Calculated properties

With HSE06+D3(BJ), we obtain for Br_S (site 2 of 4) in Nb₂MoVS₈ in P6̄m2, #187 (substituted fraction x = 1/24) a mean density of states in a window of roughly ±0.4 eV centred on EF of 0.224 states/eV per atom, a near-EF spin polarization of -35.97 %, a net spin magnetic moment per cell of 7.801 μ_B and a largest local magnetic moment (spin contribution) of 1.076 μ_B.
With OFR2, we obtain for Hg_In in InGaSb₂ in C222, #21 (substituted fraction x = 1/8) a mean density of states in a window of roughly ±0.4 eV centred on EF of 0.394 states/eV per atom.
With HISS+SOC, we obtain for InSb₃S₆ in P2₁/m, #11 a computed lowest direct bandgap of 1.568 eV and a hole effective mass (harmonic mean over directions) of 0.918 m_e.
Calculations on Ba2NiSi3 in P-62m with HSE06 hybrid DFT yield a mean density of states in a window of roughly ±0.4 eV centred on EF of 0.279 states/eV per atom.
With HSE06 hybrid DFT, we obtain for LaTa₂Fe₃ (110) in P4/mmm, #123 (slab thickness = 6.4 Å) a computed Eg of 0.0 eV.
With r2SCAN meta-GGA, we obtain for a thin (001)-oriented layer of Pt₅Ni₄ (≈8-Å-thick layer, film plane {210} in the underlying cubic frame, outermost Ni exchanged for Ir) a net spin moment of 0.5 μ_B/atom.
Calculations on Ba₂CaAu (112̄0) in R3m, #160 (slab thickness = 6.7 Å) with r2SCAN meta-GGA yield a surface energy σ of 0.4 J m-2.
With HSE06+D3, we obtain for a 2D sheet of InGa₅TeSe₅ in Cm, #8 (layer count 1) a computed Eg of 2.5 eV.
Calculations on ScTiNi in P6̄2m, #189 with r2SCAN meta-GGA yield a mean density of states in a window of roughly ±0.2 eV centred on EF of 0.620 states/eV per atom.
With DFT (PBEsol), we obtain for a neutral In vacancy in AgIn2Ga9 in P4/mmm (24-atom cell, from the pure elements) (remark: doubtful) a formation enthalpy of 0.5 eV.
Calculations on a 2D sheet of ZrTiSe₄ in C2/m, #12 (layer count 1) with r²SCAN+D3(BJ) yield an E_vac − E_VBM of 5.6 eV.
Calculations on CrW₅Pt₂ in P4̄m2, #115 with SevenNet-0 (machine-learned potential) yield a speed of sound (shear waves, polycrystal) of 1.800 km s⁻¹ and an elastic Debye temperature θD of 243.1 K.